Simulation summary

- Ca2CoAuN [P4/mmm, no. 123]: r2SCAN max. atomic-sphere spin moment ms 1.21 Bohr magnetons
- Cs2TaCl4F2 [C2/m, no. 12]: r²SCAN+rVV10 max. atomic-sphere spin moment ms 0.34 Bohr magnetons
- Gd2PoS2 [P-3m1, no. 164]: r²SCAN+rVV10 max. atomic-sphere spin moment ms 6.97 Bohr magnetons
- Cm2SBr4 [C2/c]: r²SCAN+rVV10 max. atomic-sphere spin moment ms 6.73 Bohr magnetons, energy difference E_non-AM − EAM between the most stable non-altermagnetic and altermagnetic orders -2.7 meV per magnetic atom
- La2Fe2Ga2C [C2/m, no. 12]: r2SCAN max. atomic-sphere spin moment ms 2.15 Bohr magnetons
- SrYNiSe3 [C2/m, no. 12]: r2SCAN max. atomic-sphere spin moment ms 0.86 Bohr magnetons
- Na3Cm2(BO3)3 [Amm2]: r2SCAN max. atomic-sphere spin moment ms 6.45 Bohr magnetons, splitting between spin-up and spin-down bands averaged over the top 1 eV of filled states 0.030 eV, avg. spin splitting (CBM to CBM + 1 eV) 0.008 eV, energy difference E_non-AM − EAM between the most stable non-altermagnetic and altermagnetic orders -0.1 meV per magnetic atom
- Ba5Ru2O10 [P6_3/mmc, no. 194]: r2SCAN max. atomic-sphere spin moment ms 1.44 Bohr magnetons, energy difference E_non-AM − EAM between the most stable non-altermagnetic and altermagnetic orders -8.0 meV per magnetic atom
- Li3Ce2YSe6 [C2/m, no. 12]: r2SCAN max. atomic-sphere spin moment ms 1.01 Bohr magnetons
- MgCdMnCl6 [P4_2nm, no. 102]: r²SCAN+U max. atomic-sphere spin moment ms 4.50 Bohr magnetons, energy difference E_non-AM − EAM between the most stable non-altermagnetic and altermagnetic orders -0.7 meV per magnetic atom
- Tl2ReBr6 [Fm-3m]: r²SCAN+rVV10 max. atomic-sphere spin moment ms 1.92 Bohr magnetons
- MgVP2O7 [P2_1/c, no. 14]: r²SCAN+U max. atomic-sphere spin moment ms 2.28 Bohr magnetons, energy difference E_non-AM − EAM between the most stable non-altermagnetic and altermagnetic orders -4.7 meV per magnetic atom
- Li3UO4 [I4/mmm, no. 139]: r²SCAN+U max. atomic-sphere spin moment ms 0.84 Bohr magnetons
- Hf2CrGe2 [P4/mbm, no. 127]: r2SCAN max. atomic-sphere spin moment ms 2.78 Bohr magnetons, energy difference E_non-AM − EAM between the most stable non-altermagnetic and altermagnetic orders -71 meV per magnetic atom
- CaNbWO6 [Pc, no. 7]: r²SCAN+U max. atomic-sphere spin moment ms 0.39 Bohr magnetons, splitting between spin-up and spin-down bands averaged over the top 1 eV of filled states 0.071 eV, avg. spin splitting (CBM to CBM + 1 eV) 0.044 eV, energy difference E_non-AM − EAM between the most stable non-altermagnetic and altermagnetic orders -3.3 meV per magnetic atom
- Sc3Fe2Sn4 [C2/m, no. 12]: r2SCAN max. atomic-sphere spin moment ms 2.66 Bohr magnetons